Calculated properties

MgAl2O4 glass, one H2O molecule, at rest in the lowest-energy site of one cell, centered 2.02 Å from the nearest atom of the pristine glass, shortest contact H–O 1.50 Å by r²SCAN+rVV10 (remark: a learned potential made the glass; bonds of the glass change; for the intact gas, which may also react with the glass) → Bader charge of the molecule -0.06 e, longest bond length in the molecule 1.031 Å, largest displacement of an atom of the glass 0.43 Å, strain energy of the glass 0.60 eV
α-quartz SiO2 (P3221), Al on Si's site next to interstitial F, net spin 1 μB at charge +1 and 0 μB at charge 0 by DD-r²SCAN (remark: the same atoms are lower as another defect; such values missed their lab check) → emission width at 0 K (electron capture at charge +1) 0.79 eV